Simulation summary

A15 Cr3Pt (space group Pm-3n), +2.25% biaxial strain in the (111) plane, other dimensions held / rSCAN / calculated band-gap energy 0.00 eV
trigonal Ti2ZrCa3O9 (space group P-3m1) / hybrid DFT (HSE06) / calculated band-gap energy 3.86 eV
Xe (space group Im-3m) / RS-DDH+SOC / calculated band-gap energy 9.41 eV; vs experiment: Xe (solid, Fm-3m): band gap = 9.3 eV (55 K)
Fe4Al3Ge (space group P4/mmm) / TM / calculated band-gap energy 0.00 eV
monoclinic Ga2AgS3I (space group Cm) / hybrid DFT (HSE06) / calculated band-gap energy 2.17 eV
orthorhombic Mg12RbCs2As9 (space group Cmmm) / DFT (r2SCAN) / calculated band-gap energy 1.49 eV
CuAu-ordered copper indium sulfide (space group P-4m2), -1% uniaxial strain along [110] / DFT (LDA) / calculated band-gap energy 0.00 eV; vs experiment: unstrained CuInS2 (chalcopyrite, I-42d): band gap = 1.5 eV
Ga3AlSe2S2 (space group P3m1) / PBEsol+D3(BJ) / calculated band-gap energy 1.34 eV